Compound & Space group & System & Theory & d$_{NN}$(Ir–O) at q = +3 [Å] & Ir off-site displacement, q = +3 [Å] & d$_{NN}$(Ir–O) at q = +2 [Å] & Ir off-site displacement, q = +2 [Å] & d$_{NN}$(Ir–O) at q = +1 [Å] & Ir off-site displacement, q = +1 [Å] \\
\hline
MgZnO$_2$ & #26 & Ir substituting for Mg (Ir$_\text{Mg}$), alloy with an ordered atomic arrangement & DD-RSH-CAM & 1.81 & 0.33 & 1.92 & 0.35 & 2.01 & 0.37 \\